Calculated properties

r2SCAN+rVV10 predicts that BaSnSb₂(301) (space group Pnma) has a work function φ of 3.7 eV. r2SCAN+rVV10 predicts that BiSbSeBr (space group R3̄m) has a G of 13 GPa and a modulus of elasticity in tension of 34 GPa.